AgP2RhSe6 (C2/c, #15)
functional: G₀W₀@r2SCAN
smallest direct energy gap from single-shot GW with r²SCAN orbitals and eigenvalues: 1.99 eV
r2SCAN-based G0W0 direct–fundamental gap difference: 0.10 eV

As8Fe10Mg3Mn3 (P4mm, #99)
functional: r2SCAN
ΔHf: -0.3 eV per atom

C2NiY (Cc, #9)
functional: r2SCAN
computed Eg: 0.0 eV

B2BaF2O3 (P321, #150)
functional: r2SCAN
shear modulus G: 65 GPa
Young's modulus of elasticity: 159 GPa

Ge3N4 (C2/m, #12), start: r²SCAN
functional: GW (G₀W₀@r2SCAN)
computed Eg: 2.8 eV

CsMnAlF6 (Imma)
functional: r2SCAN+U
ρ_calc: 4.00 g/cm^3
energy above the convex hull of competing phases: -35 meV/atom

Cr3CuF20Mn4 (P-1, #2)
functional: r2SCAN+U
ρ_calc: 3.83 g/cm^3
energy above the convex hull of competing phases: 31 meV/atom

Cs2P4O11 (C2)
functional: r2SCAN
ρ_calc: 3.19 g/cm^3
cohesive energy (E_coh): 5.04 eV per atom